First-principles data

1. hexagonal MgTe (101̄0)/rhombohedral Bi₂Te₃ (0001) junction: r²SCAN+rVV10 with HSE06 band edges valence offset (film less substrate) -0.28 eV, conduction offset (film less substrate) 2.75 eV
2. tetragonal TeO₂ (101)/tetragonal Ba₂ZnN₂ (001) junction: r²SCAN+rVV10 with HSE06 band edges valence offset (film less substrate) -2.13 eV, conduction offset (film less substrate) 0.80 eV
3. P63/mmc CuScO2(11-22) on Pnnm FeSe2(101): r²SCAN+rVV10 with HSE06 band edges valence offset (film less substrate) -0.20 eV, conduction offset (film less substrate) 1.90 eV
4. P63mc ZnS(0001)A [4H polytype] on Fm-3m CeO2(111): r²SCAN+rVV10 with HSE06 band edges valence offset (film less substrate) 1.73 eV, conduction offset (film less substrate) 1.70 eV
5. chalcopyrite ZnSnSb₂ (101)/chalcopyrite AgGaTe₂ (101) junction, coincidence cell 2: r²SCAN+rVV10 with HSE06 band edges (remark: this method missed its lab check) valence offset (film less substrate) 0.36 eV, conduction offset (film less substrate) -0.34 eV
6. F-43m InAs(100) on F-43m AlSb(100), fit 2: r²SCAN+rVV10 valence offset (film less substrate) -0.18 eV [experiment: the interface of InAs with AlSb: valence band offset 0.11 eV (AlSb's edge is the higher, 300 K)]
7. pyrite-type PtAs₂ (100)/tetragonal SnO (001) junction: r²SCAN+rVV10 with HSE06 band edges valence offset (film less substrate) -0.12 eV, conduction offset (film less substrate) 0.28 eV
8. Pbca ZnAs(010) on P-4m2 Ga2AsP(100) [zincblende (110)]: r²SCAN+rVV10 with HSE06 band edges valence offset (film less substrate) 0.22 eV, conduction offset (film less substrate) -0.63 eV
9. R-3c NaNO3(0001) on C2/c ZnSiO3(100): r²SCAN+rVV10 with HSE06 band edges valence offset (film less substrate) -0.55 eV, conduction offset (film less substrate) -0.97 eV
10. cubic Cs₂TeBr₆ (111)/rhombohedral Bi₂Te₃ (0001) junction: r²SCAN+rVV10 with HSE06 band edges valence offset (film less substrate) -1.07 eV, conduction offset (film less substrate) 1.28 eV
11. P-4m2 AlInAs2(100) [zincblende (110)] on Pnma SnS(100): r²SCAN+rVV10 with HSE06 band edges (remark: this method missed its lab check) valence offset (film less substrate) 0.26 eV, conduction offset (film less substrate) 0.52 eV
12. SnSe (111) [Cmcm]/rhombohedral InBO₃ (101̄4) junction: r²SCAN+rVV10 with HSE06 band edges valence offset (film less substrate) 3.08 eV, conduction offset (film less substrate) -1.19 eV
13. cubic InAs (100)/tetragonal ZnSnAs₂ (100) junction, coincidence cell 3: r²SCAN+rVV10 with dielectric-dependent hybrid r²SCAN band edges (remark: not checked against measurements) valence offset (film less substrate) -0.11 eV, conduction offset (film less substrate) -0.45 eV
14. orthorhombic GeS (001)/rhombohedral GeTe (112̄0) junction: r²SCAN+rVV10 with HSE06 band edges (remark: this method missed its lab check) valence offset (film less substrate) -0.40 eV
15. rhombohedral Bi₂Te₃ (0001)/orthorhombic Ge₂ON₂ (110) junction: r²SCAN+rVV10 with HSE06 band edges valence offset (film less substrate) 1.44 eV, conduction offset (film less substrate) -2.93 eV
16. tetragonal CdSnP₂ (101)/tetragonal AgAlSe₂ (101) junction: HSE06 (remark: this method missed its lab check) valence offset (film less substrate) 0.37 eV, conduction offset (film less substrate) -0.73 eV
17. pyrite-type PtAs₂ (110)/half-Heusler LiAlGe (110) junction: r²SCAN+rVV10 with HSE06 band edges valence offset (film less substrate) -0.24 eV
18. orthorhombic FeSe₂ (101)/tetragonal CuAlSe₂ (101) junction: r²SCAN+rVV10 with HSE06 band edges valence offset (film less substrate) 0.22 eV, conduction offset (film less substrate) -0.54 eV
19. P-3m1 Ge2Sb2Te5(0001) on Pnma Cd2GeAs4(100): r²SCAN+rVV10 with HSE06 band edges valence offset (film less substrate) -0.14 eV, conduction offset (film less substrate) -0.57 eV
20. rhombohedral Bi₂Te₃ (0001)/paraelectric BaAl₂O₄ (0001) junction: r²SCAN+rVV10 with HSE06 band edges valence offset (film less substrate) 1.46 eV, conduction offset (film less substrate) -4.10 eV
21. cubic InP (100)/tetragonal MgSiAs₂ (001) junction, coincidence cell 2: r²SCAN+rVV10 with dielectric-dependent hybrid r²SCAN band edges (remark: not checked against measurements) valence offset (film less substrate) -0.03 eV
22. 6H SiC(0001)B on R-3 MgPSe3(0001): r²SCAN+rVV10 with HSE06 band edges valence offset (film less substrate) 1.25 eV, conduction offset (film less substrate) 1.17 eV
23. hexagonal InN (101̄0)/CdSb-type ZnAs (001) junction: r²SCAN+rVV10 with HSE06 band edges valence offset (film less substrate) -1.24 eV, conduction offset (film less substrate) -1.46 eV
24. hexagonal CuScO₂ (112̄0)/tetragonal AlInP₂ (001) [zincblende (100)] junction: r²SCAN+rVV10 with HSE06 band edges (remark: this method missed its lab check) valence offset (film less substrate) -1.19 eV, conduction offset (film less substrate) 0.27 eV
25. R3c BiFeO3(11-20) on P63/m Si3N4(10-10): r²SCAN+rVV10 with HSE06 band edges valence offset (film less substrate) -0.78 eV, conduction offset (film less substrate) -3.19 eV
26. I-42d MgGeAs2(001) on P-4m2 AlInAs2(001) [zincblende (100)]: r²SCAN+rVV10 with dielectric-dependent hybrid r²SCAN band edges (remark: not checked against measurements) valence offset (film less substrate) 0.00 eV, conduction offset (film less substrate) 0.09 eV
27. Pnna GeAsSe(001) on Fd-3m MgSc2S4(100): r²SCAN+rVV10 with HSE06 band edges valence offset (film less substrate) -0.25 eV, conduction offset (film less substrate) -0.65 eV
28. rhombohedral GeSb₂Te₄ (0001)/zinc-blende ZnTe (111)B junction: r²SCAN+rVV10 with HSE06 band edges (remark: this method missed its lab check) valence offset (film less substrate) -0.21 eV, conduction offset (film less substrate) -2.11 eV